Calculated properties

[binary-encounter-Bethe (BEB) theory on G0W0 levels//ωB97X-D3(BJ)] gaseous SiH2(NiPr2), name: (diisopropylamido)dihydridosilicon (remark: not checked against measurements): electron energy at the peak of the ionization cross section = 70 eV